Calculated properties

With GLLB-SC, we obtain for MgCdSSe (P3m1, no. 156) (biaxially strained by +2% in the (0001) plane) a calculated min. direct gap of 2.616 eV.

With DFT-PBEsol, we obtain for Sr2RhAuN (P4/mmm, no. 123) an ab-plane ρ × λ of 29.77 10⁻¹⁶ Ω m², a c-axis resistivity–mean free path product of 7.589 10⁻¹⁶ Ω m², a Poisson's ratio from the Hill-averaged bulk and shear moduli of 0.282, a vL (polycrystal) of 4.102 km s⁻¹, a shear sound speed (polycrystalline) of 2.259 km s⁻¹ and a Debye temperature ΘD from the average sound velocity of 270.6 K.

With DFT-r2SCAN, we obtain for beta-beryllium oxide (uniaxial strain ε = -1% along [110]) a lowest zone-centre optic mode frequency (negative when imaginary) of 186.7 cm-1.

Calculations on NaLi2LaP2 (P-3m1, no. 164) with SCAN yield a volume of 19 Å^3/atom.

Calculations on Ca3Ag2Cu (Cmmm, no. 65) with DFT-r2SCAN yield a calculated bandgap energy of 0.0 eV.

With PET-OMAD-S (machine-learned potential), we obtain for HfSiC2 (Pmc21) (remark: without LO-TO splitting) a highest optical phonon frequency at Γ of 851 cm-1.

With DFT (LDA), we obtain for magnesium orthosilicate (Mg2SiO4) (Cmc21, no. 36) (remark: doubtful: it includes the strain energy of another functional's geometry) an E_f of -3.1 eV/atom. In experiments on Mg2SiO4 (Pnma), the formation enthalpy is -3.2189 eV/atom (298 K).

With PET-MAD-S 1.6 (machine-learned potential), we obtain for ordered In0.75Ga0.25N (I-42m, no. 121) a volume of 14 Å^3/atom.

With DFT-PBEsol, we obtain for Ca4BiTe2Br (I4/mmm, no. 139) a hole effective mass (harmonic mean over directions) of 0.399 m0, a GH of 22.20 GPa, an E_VRH of 55.16 GPa, an elastic modulus C11 of 88.65 GPa, an elastic modulus C12 of 12.85 GPa and an elastic modulus C13 of 13.21 GPa.

With DFT-PBEsol, we obtain for BaSn2F6 (Immm) (remark: without LO-TO splitting) a highest optical phonon frequency at Γ of 310 cm-1.

With MS-PBEl, we obtain for TaPt (P4/nmm, no. 129) a calculated bandgap energy of 0.0 eV. In experiments on TaPt (phase not stated), the band gap is 0 eV (a metal, no gap).

Calculations on VHfTaC3 (P-3m1, no. 164) with DFT-PBEsol yield a volume of 11 Å^3/atom.

With DFT-HSE06, we obtain for Nb6WAl (Pm-3, no. 200) a calculated bandgap energy of 0.0 eV.

Calculations on W3Ti (Pm-3n, no. 223) with DFT-r2SCAN yield a mean density of states in a window of roughly ±0.2 eV centred on EF of 1.037 states/eV per atom.

Calculations on Y2SiS (R-3m, no. 166) with PET-OMAD-S (machine-learned potential) (remark: without LO-TO splitting) yield a highest optical phonon frequency at Γ of 331 cm-1.

Calculations on MnAuF6 (R-3, no. 148) with DFT (LDA) (remark: doubtful: it includes the strain energy of another functional's geometry) yield an E_f of -1.8 eV/atom.